According to r2SCAN+rVV10, Hf1 Se6 Ti1 Zr1 (#156) (using the HfZrTiS6 cell parameters) has an average DOS within approximately ±0.2 eV of the Fermi level of 0.140 states/eV per atom.

At the LDA level, Cu2Sb-type MnAlGe (P4/nmm) (at 15 GPa) shows an average DOS within approximately ±0.2 eV of the Fermi level of 0.600 states/eV per atom, a spin polarization near the Fermi level of -38.87 % and a maximum atom-resolved spin moment of 1.788 μB. Experiment gives MnAlGe (Cu2Sb type, P4/nmm) at ambient pressure an ordered moment of 1.7 μB (for Mn, M(I) site).